## RuCl(CO)2(ads) → RuCl(CO)(ads) + CO(ads) on Ru(0001)
r²SCAN+rVV10//rev-vdW-DF2 results
remark: this method puts whole depositions too far uphill
surface reaction energy ΔE, each adsorbate in its own cell: -0.48 eV

## clean TiN(100) surface, reaction MoO2Cl2 → MoO2Cl* + Cl* at a full inhibitor layer of thiophene (bound by thiophene → C4H3S* + ½ H2; 3.9 per nm²), at a gas pressure of 10 Pa, in a 1.78 nm² simulation cell
transition-state theory on rev-vdW-DF2//r²SCAN+rVV10 results
remark: not checked against measurements; an unconfirmed saddle; its electronic state is in doubt; other bonds change too; the product can fall back, so it assumes a further step that takes 1 s; with estimated vibrations
log10(r_net / s⁻¹) per site at 250 °C, competing reactions neglected: 0.5
log10(r_net / s⁻¹) per site at 400 °C, competing reactions neglected: -2.8
log10(r_net / s⁻¹) per site at 550 °C, competing reactions neglected: -4.8

## amorphous In-Ga oxide (In:Ga = 3:1), O atom (bonded to 3 In and 1 Ga; 2.80 Å from the defect) at an O vacancy holding two H (charge +2; as one H on metal and a hydroxyl; the missing O was bonded to 1 In and 2 Ga; nearest metals In at 1.8 Å, Ga at 1.8 Å, Ga at 2.7 Å, Ga at 2.9 Å and Ga at 3.5 Å)
LAK on r²SCAN geometries results
remark: such values missed their lab check; a learned potential made the glass
oxygen-17 quadrupolar coupling C_Q: 3.06 MHz

## a-HfF4, reaction Hf* + 4 F* + 2 H2(g) → Hf vacancy + HfH2F2(g) + 2 HF(g) at a top Hf atom (originally bonded to 6 F), cell area 1.39 nm²
rev-vdW-DF2//r²SCAN+rVV10 results
remark: r2SCAN+rVV10 missed its lab check on which materials etch; one site of one small amorphous model
energy change of the overall reaction per etched atom: 6.60 eV

## low-density amorphous InGaZnO4 (5.24 g/cm³), O atom (bonded to 3 In; 3.42 Å from the defect) at an O vacancy (charge +2; the missing O was bonded to 1 In, 1 Ga and 1 Zn; nearest metals In at 2.5 Å, Zn at 2.7 Å, Ga at 2.8 Å, Zn at 3.0 Å and In at 3.1 Å)
LAK on r²SCAN geometries results
remark: such values missed their lab check; a learned potential made the glass
oxygen-17 quadrupolar coupling C_Q: -4.01 MHz

## gaseous ScCl, name: scandium monochloride
binary-encounter-Bethe (BEB) theory on Hartree-Fock orbitals with an ωB97M-V threshold results
remark: not checked against measurements; its ionization threshold is unsure; Hartree-Fock's electronic state may differ from DFT's; a ground state's spin is unsure; spin-contaminated
σ_ion (total, electron impact, 8 eV): 0.602 Å²
σ_ion (total, electron impact, 10 eV): 1.32 Å²
σ_ion (total, electron impact, 12 eV): 1.94 Å²
σ_ion (total, electron impact, 15 eV): 3.38 Å²
σ_ion (total, electron impact, 20 eV): 5.19 Å²
σ_ion (total, electron impact, 30 eV): 6.96 Å²

## SiF2I* dissociation into SiFI* and F* on the Si-terminated C49-TiSi2(021) surface (a < c < b)
harmonic transition-state theory on RPBE//rev-vdW-DF2 results
remark: a pose with a barely broken bond is lower
log10 of the rate constant of the forward reaction in s⁻¹ at 200 °C: 5.1
log10 of the rate constant of the forward reaction in s⁻¹ at 300 °C: 6.4
log10 of the rate constant of the forward reaction in s⁻¹ at 400 °C: 7.4

## AlCu (C2/m, No. 12), single Al self-diffusion hop by the vacancy mechanism, jump distance 2.85 Å, (Δx, Δy, Δz) = (0.19, -0.5, 0.08) fractional, symmetry-equivalent Al 4i start and end sites, dNN(Al-Cu) = 2.43 Å, lattice angle β = 125°
RPBE + a wind-force scattering model results
remark: the same calculation in r2SCAN missed its lab check
wind effective charge–resistivity product K for current along the hop direction (negative if the atom is pushed with the electrons): -88 uOhm cm

## m-HfO2(001) on a-SiO2, O vacancy with 2 La in place of 2 Hf beside it (charge -2; 1.0 Å into the monoclinic HfO2 from the interface; nearest its centre are La at 1.7 Å, La at 1.9 Å and O at 2.1 Å) in a stack
PBEsol on HSE06 geometries results
remark: atoms' shifts narrowly missed their lab check; one small model of the interface; includes a wider rearrangement of the stack
defect-induced Si 2p core-level binding-energy shift without final-state effects, for an individual atom 3.0 Å from the defect centre: -1.03 eV
defect-induced O 1s core-level binding-energy shift without final-state effects, for an individual atom 3.0 Å from the defect centre: -0.04 eV
defect-induced O 1s core-level binding-energy shift without final-state effects, for an individual atom 3.1 Å from the defect centre: -0.56 eV
defect-induced Hf 4f core-level binding-energy shift without final-state effects, for an individual atom 3.1 Å from the defect centre: -0.76 eV
defect-induced O 1s core-level binding-energy shift without final-state effects, for an individual atom 3.2 Å from the defect centre: -0.74 eV
defect-induced O 1s core-level binding-energy shift without final-state effects, for an individual atom 3.4 Å from the defect centre: -0.13 eV

## wurtzite AlN (P63mc, No. 186), vacancy-H pair (V_Al–H_i), charge -1, spin 1/2, about Cs symmetry, nucleus: N with 3 Al at 1.80 to 1.82 Å, 3.36 Å from the atom with the most spin, mean of 2 alike
PBEsol on HSE06 geometries results
¹⁴N Fermi contact hyperfine constant: 5.99 MHz
¹⁴N dipolar HFCC A_dip (A∥ = A_iso + 2A_dip): 5.04 MHz
N↑ − N↓ in the atom's Voronoi cell: 0.111 electrons

## gas-phase dissociative electron attachment e⁻ + Sn(iPr) → Sn⁻ + iPr
B2GP-PLYP-D3(BJ)//ωB97X-D3(BJ) results
remark: not checked against measurements
0 K thermochemical threshold energy: 0.76 eV

## the intermediate in the aqueous cleavage of the Si-C bond of Si(OH)3-CH=CH2 (a cluster model of a low-k film, as made or after a plasma) by acid hydrolysis with H3O⁺, 3 further explicit waters, etchant at 1 mol/L, direct path with no adduct; at this point: with the bond whole
B3LYP-D4/C-PCM results
Si–C(leaving group) distance: 2.446 Å

## transformation of Ge(OH)3(OGeF2(OH)) into GeF2Cl(OH) and Ge(OH)4 by reaction with HCl under aqueous conditions, un-ionized molecules at 1 M in pure water, without explicit solvation
DLPNO-CCSD(T)/CBS//B3LYP-D4 plus ωB97M-V/SMD solvation results
remark: checked against only a few measurements
G(products) − G(reactants) at 25 °C: -20.0 kJ mol⁻¹

## OH-covered amorphous SiO2 (4.1 nm⁻²), etch step (*O)3Si(OH) + HCl(g) → (*O)3SiCl + H2O(g) (HCl replacing OH), initial d(Si–O) = 1.59, 1.61, 1.64, 1.65 Å at one Si site, 1.45 nm² supercell
r²SCAN+rVV10 results
remark: not checked against measurements; one patch of a glass that a learned potential made; one site of one small amorphous model; the surface is metastable, as it has a lower form
E_ads before reaction (negative = bound): -0.52 eV
overall reaction energy, separated reactants to separated products: 0.51 eV
lowest reaction energy found among the sites, separated reactants to separated products: 0.44 eV
reaction energy with products still adsorbed, relative to the separated reactants: 0.28 eV
energy to desorb the gaseous product: 0.23 eV

## cubic Cu5Lu, r²SCAN geometry
r2SCAN meta-GGA results
product of bulk resistivity and electron mean free path, ρ₀λ, for constant mean free path: 13.3 ×10⁻¹⁶ Ω m²

## a-InGaZnO (In:Ga:Zn = 1:3:6), Zn atom (bonded to 4 O; 3.44 Å from the defect) at an O vacancy (charge +2; the missing O was bonded to 1 Ga and 3 Zn; nearest metals Zn at 1.9 Å, Zn at 2.4 Å, Ga at 2.8 Å, Zn at 3.0 Å and Zn at 3.1 Å)
LAK on r²SCAN geometries results
remark: such values missed their lab check; a learned potential made the glass
electric quadrupole interaction constant C_Q(⁶⁷Zn): 18.0 MHz